Simulation summary

Calculations on trigonal Zn3Pb3Se5Te (space group #156) with r2SCAN+SOC yield a harmonic mean of the directional hole effective masses of 0.426 m_e.
With PBEsol+D3(BJ), we obtain for Ag5BrI4 (space group I4/mmm) a harmonic mean of the directional hole effective masses of 0.449 m_e.
Calculations on rhombohedral RbKBaSrI6 (space group #146) with SCAN+rVV10 yield a harmonic mean of the directional hole effective masses of 1.011 m_e and an alloy formation enthalpy from the R3 parent compounds K2BaSrI6 and Rb2BaSrI6 of 1.810 meV/atom.
With vdW-DF2, we obtain for monoclinic PbNb2O6 (space group #12) (remark: doubtful) a harmonic mean of the directional hole effective masses of 0.809 m_e.
With DFT-r2SCAN, we obtain for orthorhombic LaYIn2O6 (space group #31) a harmonic mean of the directional hole effective masses of 1.111 m_e, a maximum zone-centre phonon frequency ω_max of the modelled cell of 616.5 cm^-1 and an alloy formation enthalpy from the Pnma parent compounds LaInO3 and YInO3 of 4.425 meV/atom.
With DFT-r2SCAN, we obtain for tetragonal HfZr2SiO8 (space group #111) (remark: doubtful: two programs disagree under PBEsol) a harmonic mean of the directional hole effective masses of 3.014 m_e.
With r2SCAN+D3(BJ)-ATM, we obtain for monoclinic La4N2O3 (space group #12) (remark: doubtful) a harmonic mean of the directional hole effective masses of 1.360 m_e.
Calculations on Li2RaSnSe4 (space group I-42m) with DFT-r2SCAN yield a harmonic mean of the directional hole effective masses of 0.838 m_e.
Calculations on CsPtO6I (space group P312) with r2SCAN+D3(BJ)-ATM (remark: doubtful) yield a harmonic mean of the directional hole effective masses of 8.889 m_e.
With DFT-PBEsol, we obtain for monoclinic InGa2BAs2P2 (space group #8) (remark: doubtful: the gap is so narrow that the bands may be inverted) a harmonic mean of the directional hole effective masses of 0.120 m_e.
With DFT-PBEsol, we obtain for monoclinic SrBiBO4 (space group #12) a harmonic mean of the directional hole effective masses of 2.052 m_e, a G_H of 25.13 GPa, a Young's modulus (Voigt–Reuss–Hill average) of 67.20 GPa, a ν_VRH of 0.337, an aggregate compressional wave velocity V_P of 4.015 km s⁻¹ and a transverse wave speed c_T in a polycrystalline solid of 1.990 km s⁻¹.
With DFT-PBEsol, we obtain for triclinic ZnGaAlSeS2Te (space group #1) (remark: doubtful) a harmonic mean of the directional hole effective masses of 0.355 m_e.
With DFT-r2SCAN, we obtain for monoclinic BeCu2BrCl3 (space group #8) a harmonic mean of the directional hole effective masses of 1.940 m_e, a maximum zone-centre phonon frequency ω_max of the modelled cell of 530.5 cm^-1 and an alloy formation enthalpy from the I-42m parent compounds BeCu2Cl4 and BeCu2Br4 of 2.453 meV/atom.
With DFT-PBEsol, we obtain for orthorhombic BaScAgTeSe2 (space group #36) a harmonic mean of the directional hole effective masses of 0.376 m_e, a G_H of 25.98 GPa, a Young's modulus (Voigt–Reuss–Hill average) of 66.02 GPa, a maximum zone-centre phonon frequency ω_max of the modelled cell of 220.1 cm^-1, an alloy formation enthalpy from the Cmcm parent compounds BaScAgSe3 and BaScAgTe3 of 5.242 meV/atom and a ν_VRH of 0.270.
With DFT-PBEsol, we obtain for Sr2SiSe5 (space group Cm) a harmonic mean of the directional hole effective masses of 0.478 m_e.
Calculations on tetragonal Ge4S2SeTe (space group #99) with DFT-r2SCAN yield a harmonic mean of the directional hole effective masses of 0.110 m_e.
With DFT-r2SCAN, we obtain for rhombohedral Cs2I5Cl (space group #166) a harmonic mean of the directional hole effective masses of 1.954 m_e, a maximum zone-centre phonon frequency ω_max of the modelled cell of 167.3 cm^-1 and an alloy formation enthalpy from the R-3m parent compounds CsCl3 and CsI3 of 56.78 meV/atom.
With DFT-r2SCAN, we obtain for orthorhombic Cs3RbSr2Ca2As4 (space group #42) a harmonic mean of the directional hole effective masses of 0.985 m_e, a maximum zone-centre phonon frequency ω_max of the modelled cell of 203.8 cm^-1 and an alloy formation enthalpy from the P-4m2 parent compounds Rb2SrCaAs2 and Cs2SrCaAs2 of 1.731 meV/atom.
With DFT (LDA), we obtain for trigonal KAsS2 (space group #164) a harmonic mean of the directional hole effective masses of 0.822 m_e, a G_H of 31.80 GPa, a Young's modulus (Voigt–Reuss–Hill average) of 80.04 GPa, an elastic stiffness coefficient c11 of 97.89 GPa and an elastic stiffness coefficient c12 of 33.99 GPa.
Calculations on rhombohedral LiScTe2 (space group #166) with DFT-r2SCAN yield a harmonic mean of the directional hole effective masses of 0.309 m_e.
With r2SCAN+D3(BJ)-ATM, we obtain for monoclinic Ca5MgS6 (space group #12) a harmonic mean of the directional hole effective masses of 0.524 m_e.
Calculations on orthorhombic In2Ga3As5 (space group #44) with mTASK yield a harmonic mean of the directional hole effective masses of 0.132 m_e.
Calculations on TlHCl2 (space group R-3m) with WC yield a harmonic mean of the directional hole effective masses of 2.717 m_e.
Calculations on NaScMnCl6 (space group P312) with r2SCAN+rVV10 (remark: doubtful) yield a harmonic mean of the directional hole effective masses of 2.764 m_e.